First-principles data

[GGA-PBEsol] monoclinic BaTiO₃ (barium metatitanate) (P2₁/m), Sc-on-Ba substitution (ScBa), 1 in every 6 substituted: net spin moment of the cell = 1 μB, largest spin moment on one atom = 0.277 μB
[HISS] orthorhombic RhGeTe(010) (Pbca), 9.6 Å thick film (remark: doubtful): work function = 4.8 eV
[AM05] tetragonal ScBa₂O₄(001) (I4/mmm), 6.6 Å thick film: density of states within about 0.2 eV of the Fermi level = 1.288 states/eV per atom
[HSE] tetragonal Ga₄YSr(100) (I4̄m2), 4.2 Å thick film: density of states within about 0.2 eV of the Fermi level = 0.515 states/eV per atom
[HSE] triclinic Ga₂ZnS₂TeSe (P1): formation energy = -0.7 eV/atom
[HSE03] MnIr2Al4, (0001) film, about 13 Å thick (on the ordered crystal's own axes), with Ga for the outermost Al: calculated band gap = 0.0 eV
[GGA-PBEsol] tetragonal Sr₂SbBr(100) (I4₁/amd), 9.7 Å thick film: surface energy = 0.4 J/m2
[r²SCAN] tetragonal Al₄Ni₂CoRu (P4/mmm): density of states within about 0.4 eV of the Fermi level = 0.268 states/eV per atom, spin polarisation near the Fermi level = 18.19 %, largest spin moment on one atom = 1.045 μB
[HSEsol] gray arsenic, isolated sheet, 2-layer stack: electron affinity = 4.0 eV
[BLYP] tetragonal InTa₃(110) (P4/mmm), 9.6 Å thick film: density of states within about 0.2 eV of the Fermi level = 0.866 states/eV per atom
[GGA-PBEsol] Hf4Sb2AsP, (11-20) film, about 8 Å thick: lattice constant a = 6.594 Å, lattice constant b = 13.09 Å, mean distance to the nearest neighbour = 2.614 Å, height between the outermost atoms = 6.309 Å
[r²SCAN] tetragonal ZnPt₉Hf₂ (P4/mmm), Ti-on-Hf substitution (TiHf), 1 in every 8 substituted: lattice constant a = 3.974 Å, lattice constant c = 11.81 Å, mean distance from the doped site to its 12 nearest neighbours = 2.782 Å, change in volume per atom = -0.536 %